Simulation summary

- gas-phase abstraction Ir(acac)(CO)2 + H → Ir(CH3C(O)CHC(CH2)O)(CO)2 + H2, acac: acetylacetonate: PBE0-D3(BJ)//ωB97X-D3(BJ) (remark: the same calculation in ωB97M-V missed its lab check on activation energies) H(TS) − H(separated reactants) at 298 K on the doublet (S = 1/2) surface 15.3 kJ/mol
- the gas-phase protolysis SiCl(CH3)3 + N2H4 → Si(CH3)3(NHNH2) + HCl: r2SCAN-D4//ωB97X-D3(BJ) (remark: the same calculation in ωB97M-V missed its lab check on activation energies) enthalpic barrier at 298 K from infinitely separated reactants along the singlet reaction path 63.4 kJ/mol
- gas-phase reaction Sc(Me-amd)3 → Sc(CH3NC(CH3)NCH2)(Me-amd) + HMe-amd, HMe-amd: N,N'-dimethylacetamidine, Me-amd: N,N'-dimethylacetamidinate: r2SCAN-D4//PBE0-D3(BJ) (remark: the same calculation in ωB97M-V missed its lab check on main-group barriers; the saddle lies below the separated products; a bond opens before this saddle, over an unknown barrier) ΔH‡ at 298 K for one step 178.6 kJ/mol
- gas-phase conversion of HfI4 to Hf(SiH3)I3 via silylation by Si2H6 with release of SiH3I: PW6B95-D3(BJ)//ωB97X-D3(BJ) (remark: not checked against measurements; the saddle lies below the separated products) enthalpic barrier at 298 K from infinitely separated reactants along the singlet reaction path 108.6 kJ/mol
- metathesis reaction WOF4 + Si2H6 → WH(O)F3 + SiH3SiH2F in the gas phase: ωB97M-V//ωB97X-D3(BJ) (ωB97X-V for some structures) (remark: not checked against measurements) enthalpic barrier at 298 K from infinitely separated reactants along the singlet reaction path 76.3 kJ/mol
- gas-phase reaction BH2(OtBu) → BH2(OH) + Me2C=CH2: r2SCAN-D4//PBE0-D3(BJ) (remark: not checked against measurements) enthalpy of activation, ΔH‡, at T = 298 K for one step 200.1 kJ/mol
- gas-phase reaction InH2(OEt) → InH2(OH) + C2H4: ωB97M(2)//PBE0-D3(BJ) (remark: not checked against measurements) enthalpy of activation, ΔH‡, at T = 298 K for one step 253.6 kJ/mol
- the gas-phase reaction Ta(NtBu)(NEt2)3 + H2O → Ta(NtBu)(NEt2)2(OH) + HNEt2: ωB97M-V//PBE0-D3(BJ) (remark: not checked against measurements; the reactants first form a complex; the barrier from the reactants' complex may be much higher) single-step enthalpy of the transition state relative to separated reactants at 298 K -7.6 kJ/mol, ΔG^‡ at 298 K, 1 bar for one step, referenced to isolated reactants 44 kJ/mol, ΔG^‡ at 500 K, 1 bar for one step, referenced to isolated reactants 79 kJ/mol, ΔG^‡ at 700 K, 1 bar for one step, referenced to isolated reactants 112 kJ/mol
- gas-phase reaction TiCl4 + HF → TiFCl3 + HCl: CCSD(T)//PBE0-D3(BJ) (remark: not checked against measurements; the barrier from the reactants' complex may be much higher) single-step enthalpy of the transition state relative to separated reactants at 298 K 39.3 kJ/mol
- gas-phase reaction Mn(MeCp)(CO)3 + HF → MnF(CO)3 + MeCpH: CCSD(T)//PBE0-D3(BJ) (remark: not checked against measurements; the saddle lies below the separated products; the barrier from the reactants' complex may be much higher) single-step enthalpy of the transition state relative to separated reactants at 298 K 185.4 kJ/mol
- the gas-phase reaction RuF3 + H2 → RuHF2 + HF: ωB97M(2)//PBE0-D3(BJ) (remark: not checked against measurements; oxidative addition wasn't searched) single-step enthalpy of the transition state relative to separated reactants at 298 K 44.3 kJ/mol
- gas-phase reaction ZrCp2Me2 + HF → ZrCp2MeF + CH4: PBE0-D3(BJ) (remark: not checked against measurements; the reactants first form a complex; the barrier from the reactants' complex may be much higher) single-step enthalpy of the transition state relative to separated reactants at 298 K -9.4 kJ/mol, entropy of activation at 298 K and 1 bar (elementary step, from separated reactants) -149 J/(mol K)
- gas-phase reaction Nb(CH3O)5 → Nb(CH3O)3(HCHO) + CH3OH: r2SCAN+rVV10//PBE0-D3(BJ) (remark: the same calculation in ωB97M-V missed its lab check on main-group barriers; the saddle lies below the separated products) ΔH‡ at 298 K for one step 162.9 kJ/mol
- gas-phase reaction Sb(NEt2)3 → Sb(NHEt)(NEt2)2 + C2H4: r2SCAN-D4//PBE0-D3(BJ) (remark: not checked against measurements) enthalpy of activation, ΔH‡, at T = 298 K for one step 245.1 kJ/mol
- gas-phase reaction Ta(iBu)Cl4 → TaHCl4 + Me2C=CH2: CCSD(T)//PBE0-D3(BJ) (remark: not checked against measurements; the saddle lies below the separated products) enthalpy of activation, ΔH‡, at T = 298 K for one step 82.9 kJ/mol
- gas-phase reaction AlH2(OtBu) → AlH + tBuOH: CCSD(T)//PBE0-D3(BJ) (remark: not checked against measurements) enthalpy of activation, ΔH‡, at T = 298 K for one step 292.7 kJ/mol
- gas-phase reaction Al(dmap)I2 → Al(CH3)I2 + CH3N(CH3)CH2CHO, dmap: 1-dimethylamino-2-propoxide: ωB97M(2)//PBE0-D3(BJ) (remark: the same calculation in ωB97M-V missed its lab check on main-group barriers; the saddle lies below the separated products) ΔH‡ at 298 K for one step 289.5 kJ/mol
- gas-phase reaction S(NEtMe)2 → S(NHMe)(NEtMe) + C2H4: ωB97M(2)//PBE0-D3(BJ) (remark: not checked against measurements) enthalpy of activation, ΔH‡, at T = 298 K for one step 283.2 kJ/mol
- gas-phase reaction Mo(O)HF2 → MoOF + HF: ωB97M-V (remark: not checked against measurements; the saddle lies below the separated products; the products need a change of spin) enthalpy of activation, ΔH‡, at T = 298 K for one step 221.8 kJ/mol, ΔG^‡ for one step at 298 K, 1 bar 220 kJ/mol, ΔG^‡ for one step at 500 K, 1 bar 219 kJ/mol, ΔG^‡ for one step at 700 K, 1 bar 218 kJ/mol, ΔS‡ (298 K, 1 bar), one step 7 J/(mol K)
- gas-phase reaction Si(CH3)2(N(CH3)2)2 + SiH3OH → Si(CH3)2(OSiH3)(N(CH3)2) + HN(CH3)2, second reactant: a molecular model of a lone silanol, in its smallest model; surface modeled: silica: PW6B95-D3(BJ)//ωB97X-D3(BJ) (remark: not checked against measurements; part of the path wasn't followed, so the barrier may be higher) enthalpic barrier at 298 K from infinitely separated reactants along the singlet reaction path 42.6 kJ/mol
- gas-phase oxidative addition of CH3CH2I to PtCl2(CO) to form Pt(C2H5)Cl2I(CO): ωB97M-V//ωB97X-D3(BJ) (remark: this method missed its lab check on activation energies; backside and radical paths weren't searched) enthalpic barrier at 298 K from infinitely separated reactants along the singlet reaction path 3.5 kJ/mol
- gas-phase oxidative addition Rh(EtCp) + NH3 → RhH(EtCp)(NH2): ωB97M-V//ωB97X-D3(BJ) (remark: this method missed its lab check on activation energies) enthalpy of activation at 298 K (triplet pathway, from separated reactants) 24.4 kJ/mol
- gas-phase reaction Ir(dmap)3 + H2O → Ir(OH)(dmap)2 + Hdmap, dmap: 1-dimethylamino-2-propoxo: PBE0-D3(BJ) (remark: not checked against measurements; the saddle lies below the separated products; the barrier from the reactants' complex may be much higher) single-step enthalpy of the transition state relative to separated reactants at 298 K 0.0 kJ/mol, entropy of activation at 298 K and 1 bar (elementary step, from separated reactants) -131 J/(mol K)
- gas-phase ligand exchange Al(CH3CH(CH3)O)(CH3)2 + Si2H6 → AlH(CH3)2 + CH3CH(CH3)OSiH2SiH3: ωB97M-V//ωB97X-D3(BJ) (remark: not checked against measurements; the saddle lies below the separated products) enthalpic barrier at 298 K from infinitely separated reactants along the singlet reaction path 1.7 kJ/mol